orthorhombic Cu3SbS3 [P2_12_12_1, No. 19]
functional: DFT-r2SCAN
electronic permittivity: 9.29
ionic permittivity: 2.47
refractive index: 3.05
birefringence: 0.352
reflectance below the gap: 0.256
electronic polarisability: 23.5 Å³ per formula unit

monoclinic LiPr2C2N4F3 [C2/c, No. 15]
functional: DFT-r2SCAN
electronic permittivity: 3.63
ionic permittivity: 8.30
refractive index: 1.91
birefringence: 0.395
reflectance below the gap: 0.097
electronic polarisability: 16.5 Å³ per formula unit

orthorhombic Be2Zn2K2Si3O11 [Imma, No. 74]
functional: DFT-HSE06
electronic permittivity: 2.62
refractive index: 1.62
birefringence: 0.014
reflectance below the gap: 0.056
electronic polarisability: 20.3 Å³ per formula unit

SrZn2F6 [P-31m]
functional: DFT-r2SCAN
electronic permittivity: 2.18
ionic permittivity: 5.26
refractive index: 1.48
birefringence: 0.023
reflectance below the gap: 0.037
electronic polarisability: 8.59 Å³ per formula unit

triclinic C6H12N6O10Zn [P-1, No. 2]
functional: DFT-HSE06
electronic permittivity: 2.65
refractive index: 1.63
birefringence: 0.263
reflectance below the gap: 0.057
electronic polarisability: 26.8 Å³ per formula unit

LiAsF6·H2O [Imma]
functional: DFT-HSE06
electronic permittivity: 1.92
refractive index: 1.39
birefringence: 0.013
reflectance below the gap: 0.026
electronic polarisability: 6.69 Å³ per formula unit

Ba2MgAsP [Cmc21]
functional: r²SCAN and r²SCAN+rVV10
electronic permittivity: 7.78
ionic permittivity: 7.85
refractive index: 2.79
birefringence: 0.100
reflectance below the gap: 0.223
electronic polarisability: 25.8 Å³ per formula unit

SmMn(SeO3)2Cl [P-1]
functional: DFT-HSE06
electronic permittivity: 3.29
refractive index: 1.81
birefringence: 0.030
reflectance below the gap: 0.084
electronic polarisability: 18.0 Å³ per formula unit

monoclinic calcium zinc fluoride (Ca2ZnF6) [P2_1/c, No. 14]
functional: DFT-HSE06
electronic permittivity: 2.08
refractive index: 1.44
birefringence: 0.021
reflectance below the gap: 0.033
electronic polarisability: 7.84 Å³ per formula unit

monoclinic C8H8Cl2CoN2S2 [C2/c, No. 15]
functional: r²SCAN+rVV10 and HSE06
electronic permittivity: 3.51
ionic permittivity: 1.30
refractive index: 1.87
birefringence: 0.518
reflectance below the gap: 0.092
electronic polarisability: 30.7 Å³ per formula unit

tetragonal lutetium copper oxide (LuCu2O4) [I4_1/a, No. 88]
functional: DFT-HSE06
electronic permittivity: 5.97
refractive index: 2.44
birefringence: 0.333
reflectance below the gap: 0.176
electronic polarisability: 11.0 Å³ per formula unit

MgPSeS2 [C2/m]
functional: DFT-HSE06
electronic permittivity: 5.00
refractive index: 2.24
birefringence: 0.381
reflectance below the gap: 0.146
electronic polarisability: 15.1 Å³ per formula unit

orthorhombic barium yttrium zinc oxide (BaY2ZnO5) [Pnma, No. 62]
functional: DFT-HSE06
electronic permittivity: 3.97
refractive index: 1.99
birefringence: 0.018
reflectance below the gap: 0.110
electronic polarisability: 14.8 Å³ per formula unit

ZnIrF6 [R-3]
functional: DFT-HSE06
electronic permittivity: 2.67
refractive index: 1.63
birefringence: 0.026
reflectance below the gap: 0.058
electronic polarisability: 8.47 Å³ per formula unit

orthorhombic sodium zinc chloride (Na2ZnCl4) [Pnma, No. 62]
functional: DFT-r2SCAN
electronic permittivity: 2.47
ionic permittivity: 2.25
refractive index: 1.57
birefringence: 0.033
reflectance below the gap: 0.050
electronic polarisability: 13.8 Å³ per formula unit

orthorhombic thallium copper tantalum sulfide (TlCu2TaS4) [Ama2, No. 40]
functional: DFT-r2SCAN
remark: has imaginary modes
electronic permittivity: 6.01
refractive index: 2.45
birefringence: 0.143
reflectance below the gap: 0.177
electronic polarisability: 28.1 Å³ per formula unit
highest polar longitudinal frequency: 435 cm-1

orthorhombic barium gadolinium copper selenide (BaGdCuSe3) [Cmcm, No. 63]
functional: DFT-HSE06
electronic permittivity: 6.43
refractive index: 2.54
birefringence: 0.150
reflectance below the gap: 0.189
electronic polarisability: 23.8 Å³ per formula unit

YPtSb [F-43m]
functional: DFT-r2SCAN
electronic permittivity: 17.9
ionic permittivity: 1.45
refractive index: 4.23
birefringence: 0.000
reflectance below the gap: 0.381
electronic polarisability: 14.5 Å³ per formula unit

triclinic NiP2TeO8 [P-1, No. 2]
functional: DFT-HSE06
electronic permittivity: 3.08
refractive index: 1.76
birefringence: 0.128
reflectance below the gap: 0.075
electronic polarisability: 15.7 Å³ per formula unit

Mg2MnO4 [Cmmm]
functional: r²SCAN+U and HSE06
electronic permittivity: 3.97
ionic permittivity: 5.92
refractive index: 1.99
birefringence: 0.517
reflectance below the gap: 0.110
electronic polarisability: 8.55 Å³ per formula unit

gamma′-V2O5 [Pnma]
functional: DFT-r2SCAN
electronic permittivity: 5.00
ionic permittivity: 15.9
refractive index: 2.24
birefringence: 0.465
reflectance below the gap: 0.146
electronic polarisability: 13.2 Å³ per formula unit
lab value: V2O5 (Pmmn): electronic permittivity 4, refractive index 2.42

Rb4B9S9 [P-1]
functional: DFT-HSE06
electronic permittivity: 3.30
refractive index: 1.82
birefringence: 0.077
reflectance below the gap: 0.084
electronic polarisability: 51.6 Å³ per formula unit

orthorhombic Ba5B3O9CN [C222_1, No. 20]
functional: DFT-HSE06
electronic permittivity: 2.96
refractive index: 1.72
birefringence: 0.024
reflectance below the gap: 0.070
electronic polarisability: 29.2 Å³ per formula unit

Ba2TeSe5 [Cm]
functional: r²SCAN and r²SCAN+rVV10
electronic permittivity: 13.0
ionic permittivity: 6.10
refractive index: 3.60
birefringence: 2.028
reflectance below the gap: 0.319
electronic polarisability: 47.0 Å³ per formula unit